DFT results

## tetragonal Au1 Li1 Pt1 Ti1 (space group I-4m2, No. 119)
r2SCAN meta-GGA results
formation energy: -0.65 eV per atom

## orthorhombic Al1 La2 Si2 (space group Immm, No. 71)
MS0 results
remark: doubtful: it includes the strain energy of another functional's geometry
formation energy: -0.59 eV per atom